Compound, Symmetry, Theory, Result
C₆H₈N₂, P2₁/c, r2SCAN+rVV10, C-projected mean phonon frequency 832 cm^-1; H-projected mean phonon frequency 1636 cm^-1; N-projected mean phonon frequency 685 cm^-1
NiLaP, P6₃/mmc, r2SCAN, La-projected mean phonon frequency 106 cm^-1; Ni-projected mean phonon frequency 152 cm^-1; P-projected mean phonon frequency 256 cm^-1
BaCr(PO4)2, C2/m, r2SCAN+U, Ba-projected mean phonon frequency 89 cm^-1; Cr-projected mean phonon frequency 343 cm^-1; P-projected mean phonon frequency 617 cm^-1; O-projected mean phonon frequency 502 cm^-1
BiZnCa₂As, P2₁/m, r2SCAN+rVV10, Ca-projected mean phonon frequency 152 cm^-1; Zn-projected mean phonon frequency 136 cm^-1; Bi-projected mean phonon frequency 71 cm^-1; As-projected mean phonon frequency 150 cm^-1
MoZrP, P6̄2m, r2SCAN, Zr-projected mean phonon frequency 181 cm^-1; Mo-projected mean phonon frequency 205 cm^-1; P-projected mean phonon frequency 327 cm^-1
WLa₂BaO₇, P2₁/c, r2SCAN, Ba-projected mean phonon frequency 102 cm^-1; La-projected mean phonon frequency 137 cm^-1; W-projected mean phonon frequency 188 cm^-1; O-projected mean phonon frequency 395 cm^-1
Cr₄GaMnS₈, F4̄3m, r2SCAN, Mn-projected mean phonon frequency 178 cm^-1; Ga-projected mean phonon frequency 164 cm^-1; Cr-projected mean phonon frequency 225 cm^-1; S-projected mean phonon frequency 262 cm^-1
YLa₃Rb₄S₈, R3̄m, r2SCAN+rVV10, Rb-projected mean phonon frequency 81 cm^-1; La-projected mean phonon frequency 114 cm^-1; Y-projected mean phonon frequency 138 cm^-1; S-projected mean phonon frequency 201 cm^-1
Ge₃O₄, Pbam, r2SCAN, Ge-projected mean phonon frequency 208 cm^-1; O-projected mean phonon frequency 445 cm^-1
TaSe₃, P2₁/m, r2SCAN+rVV10, mean phonon frequency 159 cm^-1; T_D derived from the average phonon frequency 305 K; widest phononic band gap 0 cm^-1; phonon zero-point energy E_ZP 29.6 meV atom⁻¹; specific isochoric heat capacity c_v at T = 298 K 0.226 J/(g K)
CaCuO2, P4/mmm, r2SCAN, Ca-projected mean phonon frequency 212 cm^-1; Cu-projected mean phonon frequency 225 cm^-1; O-projected mean phonon frequency 368 cm^-1
C8H22Al2F2N2O8P2, P-1, r2SCAN+rVV10, N-projected mean phonon frequency 796 cm^-1; H-projected mean phonon frequency 1694 cm^-1; Al-projected mean phonon frequency 488 cm^-1; C-projected mean phonon frequency 795 cm^-1; P-projected mean phonon frequency 649 cm^-1; O-projected mean phonon frequency 518 cm^-1
ordered Ba₀.₅Sr₀.₅F, R3̄m, r2SCAN, mean phonon frequency 147 cm^-1; T_D derived from the average phonon frequency 282 K; widest phononic band gap 15 cm^-1; phonon zero-point energy E_ZP 27.4 meV atom⁻¹; specific isochoric heat capacity c_v at T = 298 K 0.361 J/(g K)
Cd₂As₃I, C2/c, r2SCAN+rVV10, Cd-projected mean phonon frequency 90 cm^-1; As-projected mean phonon frequency 178 cm^-1; I-projected mean phonon frequency 70 cm^-1
ZnRb₃Br₅, Pnma, r2SCAN+rVV10, Rb-projected mean phonon frequency 67 cm^-1; Zn-projected mean phonon frequency 157 cm^-1; Br-projected mean phonon frequency 87 cm^-1
BaAu2VSe4, I222, r2SCAN+rVV10, Ba-projected mean phonon frequency 65 cm^-1; Au-projected mean phonon frequency 68 cm^-1; V-projected mean phonon frequency 241 cm^-1; Se-projected mean phonon frequency 138 cm^-1
AuTiF6, P-1, r2SCAN+U+rVV10, Au-projected mean phonon frequency 103 cm^-1; Ti-projected mean phonon frequency 345 cm^-1; F-projected mean phonon frequency 290 cm^-1
AlInZnSe₄, I4̄, r2SCAN+rVV10, Zn-projected mean phonon frequency 144 cm^-1; In-projected mean phonon frequency 127 cm^-1; Al-projected mean phonon frequency 315 cm^-1; Se-projected mean phonon frequency 150 cm^-1
ordered CrSe₀.₅S₁.₅, P3m1, r2SCAN+rVV10, Cr-projected mean phonon frequency 271 cm^-1; Se-projected mean phonon frequency 165 cm^-1; S-projected mean phonon frequency 278 cm^-1
Li₃SbO₄, P2/c, r2SCAN, Li-projected mean phonon frequency 354 cm^-1; Sb-projected mean phonon frequency 241 cm^-1; O-projected mean phonon frequency 443 cm^-1
Be₅Sc, P6/mmm, r2SCAN, Sc-projected mean phonon frequency 231 cm^-1; Be-projected mean phonon frequency 490 cm^-1
PtMgSr₂O₆, R3̄, r2SCAN, mean phonon frequency 315 cm^-1; T_D derived from the average phonon frequency 604 K; widest phononic band gap 128 cm^-1; phonon zero-point energy E_ZP 58.6 meV atom⁻¹; specific isochoric heat capacity c_v at T = 298 K 0.408 J/(g K)
BaI₂·2H₂O, C2/c, r2SCAN, Ba-projected mean phonon frequency 72 cm^-1; O-projected mean phonon frequency 365 cm^-1; H-projected mean phonon frequency 1633 cm^-1; I-projected mean phonon frequency 63 cm^-1
garnet-type Fe₂Mn₃Ge₃O₁₂, -, r2SCAN+U, Mn-projected mean phonon frequency 147 cm^-1; Fe-projected mean phonon frequency 257 cm^-1; Ge-projected mean phonon frequency 296 cm^-1; O-projected mean phonon frequency 445 cm^-1
LiNH₃I, Cmc2₁, r2SCAN+rVV10, Li-projected mean phonon frequency 311 cm^-1; N-projected mean phonon frequency 487 cm^-1; H-projected mean phonon frequency 1661 cm^-1; I-projected mean phonon frequency 57 cm^-1
CrRb₂O₄, Pnma, r2SCAN, Rb-projected mean phonon frequency 80 cm^-1; Cr-projected mean phonon frequency 445 cm^-1; O-projected mean phonon frequency 408 cm^-1
SrCaAg2As2, P-3m1, r2SCAN, mean phonon frequency 119 cm^-1; T_D derived from the average phonon frequency 229 K; widest phononic band gap 0 cm^-1; phonon zero-point energy E_ZP 22.2 meV atom⁻¹; specific isochoric heat capacity c_v at T = 298 K 0.294 J/(g K)
BaS₄O₁₃, C2/c, r2SCAN, Ba-projected mean phonon frequency 90 cm^-1; S-projected mean phonon frequency 651 cm^-1; O-projected mean phonon frequency 508 cm^-1
CdCrO4, Cmcm, r2SCAN, Cd-projected mean phonon frequency 123 cm^-1; Cr-projected mean phonon frequency 446 cm^-1; O-projected mean phonon frequency 436 cm^-1
C₈H₁₂Br₄, P2₁/c, r2SCAN+rVV10, C-projected mean phonon frequency 804 cm^-1; H-projected mean phonon frequency 1696 cm^-1; Br-projected mean phonon frequency 101 cm^-1
ZrS₂O₈, Pnma, r2SCAN, Zr-projected mean phonon frequency 219 cm^-1; S-projected mean phonon frequency 702 cm^-1; O-projected mean phonon frequency 519 cm^-1
L12 Co₃Ta, -, r2SCAN, Ta-projected mean phonon frequency 130 cm^-1; Co-projected mean phonon frequency 213 cm^-1